{"formula": "amorphous SiO₂ surface with an OH density of 4.1 nm⁻²", "case": "reaction Ru(tmm)(CO)3 → Ru(tmm)(CO)2* + CO (Ru(tmm)(CO)3 = tricarbonyl(trimethylenemethane)ruthenium) at a full inhibitor layer of (3-aminopropyl)triethoxysilane (bound by APTES + H* → SiC7H18NO2* + C2H6O; 1.4 per nm²), less one molecule per cell,, 1.45 nm² cell", "xc": "r2SCAN+rVV10", "remark": "one patch of a glass that a learned potential made; the slab has a lower form", "Bader charge of the reacting O atom at the transition state [e]": -1.46, "Bader charge of the reacting Ru atom at the transition state [e]": 0.85, "Bader charge of the reacting C atom at the transition state [e]": 1.08}